Calculated properties

r²SCAN+U gives LuCuO3 (Pbcm) a ρ_calc of 8.23 g/cm³ and a formation energy with respect to competing phases of 50 meV atom⁻¹.

r²SCAN+U gives Li2CrW2O8 (P-1) a ρ_calc of 6.85 g/cm³ and a formation energy with respect to competing phases of 29 meV atom⁻¹.

r2SCAN predicts that Mn2Fe3Co3 (Pmmm) has a ρ_calc of 7.98 g/cm³, a formation energy with respect to competing phases of 103 meV atom⁻¹, an atomization energy per atom of 4.43 eV/atom and a total DOS at the Fermi energy of 0.51 per eV per atom.

r2SCAN predicts that rock salt ScSb has a ρ_calc of 5.44 g/cm³, a formation energy with respect to competing phases of -209 meV atom⁻¹, an atomization energy per atom of 4.41 eV/atom and a total DOS at the Fermi energy of 0.14 per eV per atom. In the lab, it shows a cohesive energy of 774 kJ/mol (heats of formation).

r²SCAN+rVV10 gives K2MgTe4 (I-42d) a ρ_calc of 3.68 g/cm³, a formation energy with respect to competing phases of 67 meV atom⁻¹ and an atomization energy per atom of 2.80 eV/atom.

PBEsol gives LiMg4Pd4GeSb3 (R3m) a ρ_calc of 6.57 g/cm³, a formation energy with respect to competing phases of 26 meV atom⁻¹ and a total DOS at the Fermi energy of 0.38 per eV per atom.

r2SCAN predicts that Li2Cu5S5 (R-3m) has a ρ_calc of 4.36 g/cm³, a formation energy with respect to competing phases of 8 meV atom⁻¹, an atomization energy per atom of 3.70 eV/atom and a total DOS at the Fermi energy of 0.51 per eV per atom.

r2SCAN predicts that TeI2 (P42/mnm) has a ρ_calc of 4.00 g/cm³ and an atomization energy per atom of 1.60 eV/atom.

r2SCAN gives double perovskite Ba2ScSbO6 a ρ_calc of 6.42 g/cm³, a formation energy with respect to competing phases of -126 meV atom⁻¹ and an atomization energy per atom of 5.72 eV/atom. As measured, Ba2ScSbO6 (tetragonal) has a density of 6.54 g/cm³.

r²SCAN+rVV10 predicts that LiTaIrGa (F-43m) has a ρ_calc of 13.16 g/cm³, a formation energy with respect to competing phases of -101 meV atom⁻¹ and an atomization energy per atom of 5.79 eV/atom.

r2SCAN predicts that HoTaO3 (Ima2) has a ρ_calc of 10.51 g/cm³ and a formation energy with respect to competing phases of 39 meV atom⁻¹.

r2SCAN gives Ir6Sn5Bi (P-62m) a ρ_calc of 13.71 g/cm³, a formation energy with respect to competing phases of 30 meV atom⁻¹, an atomization energy per atom of 5.30 eV/atom and a total DOS at the Fermi energy of 0.37 per eV per atom.

r2SCAN gives Cs2Cd5SnSe8 (C2/c) a ρ_calc of 4.99 g/cm³, a formation energy with respect to competing phases of -4 meV atom⁻¹ and an atomization energy per atom of 2.79 eV/atom.

r²SCAN+rVV10 gives B3ON2F (Cm) a ρ_calc of 2.31 g/cm³, a formation energy with respect to competing phases of 53 meV atom⁻¹ and an atomization energy per atom of 6.55 eV/atom.

r2SCAN predicts that AgScSe2 (Fd-3m) has a ρ_calc of 5.87 g/cm³, a formation energy with respect to competing phases of 39 meV atom⁻¹ and an atomization energy per atom of 4.23 eV/atom. In experiments on AgScSe2 (orthorhombic, AgErSe2 type, P212121), the density is 5.33 g/cm³ (X-ray density).

r2SCAN predicts that KYMg2S4 (P-3m1) has a ρ_calc of 2.59 g/cm³, a formation energy with respect to competing phases of 49 meV atom⁻¹ and an atomization energy per atom of 4.41 eV/atom.

r2SCAN predicts that La3Ga3Al2O12 (Ia-3d) has a ρ_calc of 5.88 g/cm³, a formation energy with respect to competing phases of 28 meV atom⁻¹ and an atomization energy per atom of 6.12 eV/atom.

r²SCAN+rVV10 predicts that SrSe3 (Pca21) has a ρ_calc of 4.75 g/cm³, a formation energy with respect to competing phases of 47 meV atom⁻¹ and an atomization energy per atom of 3.66 eV/atom.

r2SCAN predicts that YMgIn3SnN6 (P21) has a ρ_calc of 5.92 g/cm³, a formation energy with respect to competing phases of 52 meV atom⁻¹ and an atomization energy per atom of 4.24 eV/atom.

r2SCAN gives MgAl2O4 (R-3) a ρ_calc of 2.78 g/cm³, a formation energy with respect to competing phases of 50 meV atom⁻¹ and an atomization energy per atom of 6.10 eV/atom. As measured, MgAl2O4 (Fd-3m) has a cohesive energy of 6.101 eV per atom. As measured, MgAl2O4 (spinel, Fd-3m) has a density of 3.58 g/cm³.

r²SCAN+U gives BiCoRh2O5 (Cmcm) a ρ_calc of 8.89 g/cm³, a formation energy with respect to competing phases of 224 meV atom⁻¹ and a total DOS at the Fermi energy of 0.27 per eV per atom.

r2SCAN predicts that MgSc2O4 (Fd-3m) has a ρ_calc of 3.54 g/cm³, a formation energy with respect to competing phases of 45 meV atom⁻¹ and an atomization energy per atom of 6.58 eV/atom.

r2SCAN predicts that HfB2O5 (I4/mcm) has a ρ_calc of 5.83 g/cm³ and an atomization energy per atom of 7.11 eV/atom.

r2SCAN gives K2Sb (R-3m) (no spin) a ρ_calc of 2.73 g/cm³ and an atomization energy per atom of 1.97 eV/atom.